{"formula": "amorphous HfO2 with 6.7 OH per 100 Å² of surface", "case": "HfCl4 adsorbed on a full inhibitor layer of 1,2-ethanedithiol (bound by ethanedithiol + OH* → C2H5S2* + H2O; 3.3 per nm²), surface cell area 1.19 nm², p = 10 Pa", "xc": "transition-state theory on optB88-vdW//r2SCAN+rVV10", "remark": "not checked against measurements; one patch of a glass that a learned potential made; with estimated vibrations", "log10 of the equilibrium site occupancy (fraction of sites) by the intact molecule at 250 °C, neglecting reactions": -2.6}
{"formula": "pristine NiSi(010) in the Pnma setting, where b is the smallest lattice parameter", "case": "reaction Ru(dmbd)(CO)3 → C9H9O3Ru* + H* (by C-H scission; Ru(dmbd)(CO)3 = tricarbonyl(2,3-dimethylbutadiene)ruthenium), 1.13 nm² of surface per supercell", "xc": "optB88-vdW//r2SCAN+rVV10", "remark": "r2SCAN+rVV10 missed its lab check on barriers; a lower path may exist; the slab has a lower form", "ΔE‡ relative to the separated reactants [eV]": -0.49}
{"formula": "clean TiN (100) facet", "case": "reaction [C4H9S]* + SiH3(NSi2H6) → NSi2H6* + [C4H9S]SiH3 at a full inhibitor layer of butanethiol (bound by BuSH → C4H9S* + ½ H2; 5.6 per nm²), less one molecule per cell,, 1.78 nm² of surface per supercell", "xc": "r2SCAN+rVV10", "remark": "not checked against measurements; a higher saddle may lie on the way; an unconfirmed saddle; its electronic state is in doubt; other bonds change too; the reference layer relaxed to a lower form", "E_a from the adsorbed state [eV]": 1.83}
{"formula": "bare W(110)", "case": "HfCl4 adsorbed on a full inhibitor layer of (3-aminopropyl)triethoxysilane (bound by APTES → SiC7H18NO2* + C2H5O*; 1.3 per nm²), less one molecule per cell,, 1.48 nm² cell", "xc": "rev-vdW-DF2//r2SCAN+rVV10", "remark": "not checked against measurements", "molecular adsorption energy, E(surface + molecule) − E(surface) − E(molecule) [eV]": -2.94}
{"formula": "methylated amorphous SiO2 (a model of SiOCH), with 2.8 Si-CH3 and 1.4 OH per nm²", "case": "(1,3-cyclohexadiene)(methylcyclopentadienyl)iridium adsorbed, 1.45 nm² cell", "xc": "transition-state theory on optB88-vdW//r2SCAN+rVV10", "remark": "not checked against measurements; one patch of a glass that a learned potential made; the slab may have a lower form", "Arrhenius E_a for molecular desorption at 250 °C [eV]": 0.85, "log10 of the rate coefficient for molecular desorption in s⁻¹ at 150 °C": 7.6, "log10 of the rate coefficient for molecular desorption in s⁻¹ at 250 °C": 9.5, "log10 of the rate coefficient for molecular desorption in s⁻¹ at 350 °C": 10.9, "log10 of the rate coefficient for molecular desorption in s⁻¹ at 450 °C": 11.8}
{"formula": "clean Cu(111)", "case": "triethylaluminium adsorbed on a full inhibitor layer of aniline (bound by aniline → C6H6N* + ½ H2; 5.4 per nm²), surface cell area 1.48 nm², p = 10 Pa", "xc": "transition-state theory on optB88-vdW//r2SCAN+rVV10", "remark": "not checked against measurements; with estimated vibrations", "log10 of the equilibrium site occupancy (fraction of sites) by the intact molecule at 250 °C, neglecting reactions": -7.5}
{"formula": "clean Mo(110)", "case": "reaction C8H17S* → C8H17* + S* at a full inhibitor layer of 1-octanethiol (bound by OctSH → C8H17S* + ½ H2; 5.9 per nm²), 1.54 nm² of surface per supercell", "xc": "optB88-vdW//r2SCAN+rVV10", "remark": "r2SCAN+rVV10 missed its lab check on layers' densities and losses", "activation energy E_a [eV]": 0.67}
{"formula": "clean Ru(0001)", "case": "reaction HfCl4 → HfCl3* + Cl* at a full inhibitor layer of 1-hexene (bound by BuCHCH2 → C6H11* + ½ H2; 4.4 per nm²), less one molecule per cell,, 1.57 nm² of surface per supercell", "xc": "optB88-vdW//r2SCAN+rVV10", "remark": "not checked against measurements; the inhibitors move aside, over an unknown barrier; the top may be a constrained point on the way into the layer", "ΔE‡ relative to the separated reactants [eV]": -0.18, "E_TS(inhibited) − E_TS(uninhibited), each at its best site [eV]": 2.06}
{"formula": "amorphous MoO3 with 4.1 OH per nm² (a model of molybdenum's native oxide)", "case": "reaction MoCl5 → MoCl4* + Cl* at a full inhibitor layer of bis(dimethylamino)dimethylsilane (bound by SiMe2(NMe2)2 + H* → SiC4H12N* + C2H7N; 2.0 per nm²), 1.46 nm² cell, gas at 10 Pa", "xc": "transition-state theory on r2SCAN+rVV10", "remark": "not checked against measurements; a structure isn't fully relaxed; an unconfirmed saddle; one patch of a glass that a learned potential made; with estimated vibrations", "base-10 logarithm of the Arrhenius A factor for reaction from the adsorbed precursor state in s⁻¹ at 400 °C": 13.2, "lg(k/s⁻¹) for the reaction starting from the adsorbed state, 400 °C": 12.6}
{"formula": "silicon (100)-(2×1) surface in which every dimer carries one OH group and one hydrogen atom (OH always on the same side of the row)", "case": "reaction Si-H* + Ru(tmm)(CO)3 → Si-Ru(CO)3(tmm·H)* (Ru(tmm)(CO)3 = tricarbonyl(trimethylenemethane)ruthenium), 1.18 nm² of surface per supercell", "xc": "HSE06-D3(BJ)//r2SCAN+rVV10", "remark": "r2SCAN+rVV10 missed its lab check on barriers; from a constrained structure, not a true saddle", "E_a from the adsorbed state [eV]": 1.70, "ΔE‡ relative to the separated reactants [eV]": 1.08}
{"formula": "amorphous Al2O3 with 7.2 OH per 100 Å² of surface", "case": "reaction [C2H3O2]* + MoO2(acac)2 → acac* + [C2H3O2]MoO2(acac)* (MoO2(acac)2 = bis(acetylacetonato)dioxomolybdenum) at a full inhibitor layer of acetic acid (bound by AcOH + OH* → C2H3O2* + H2O; 5.4 per nm²), less one molecule per cell,, surface cell area 1.11 nm², p = 10 Pa", "xc": "transition-state theory on rev-vdW-DF2//r2SCAN+rVV10", "remark": "not checked against measurements; from a constrained structure, not a true saddle; one patch of a glass that a learned potential made; the reference layer relaxed to a lower form; the slab has a lower form; with estimated vibrations", "lg(k/s⁻¹) for the reaction starting from the adsorbed state, 250 °C": -12.4}